transition-state theory on optB88-vdW//r2SCAN+rVV10 run on amorphous HfO2 with 6.7 OH per nm², reaction O-H* + HfCpCl3 → O-HfCl3* + CpH (HfCpCl3 = trichloro(cyclopentadienyl)hafnium) at a full inhibitor layer of aniline (bound by aniline + OH* → C6H6N* + H2O; 4.2 per nm²), less one molecule per cell,, 1.19 nm² cell, gas at 10 Pa (remark: not checked against measurements; one patch of a glass that a learned potential made; with estimated vibrations) finished: log10 of the net rate per site in s⁻¹, ignoring competing reactions (150 °C) = -7.2, log10 of the net rate per site in s⁻¹, ignoring competing reactions (250 °C) = -6.2, log10 of the net rate per site in s⁻¹, ignoring competing reactions (350 °C) = -5.5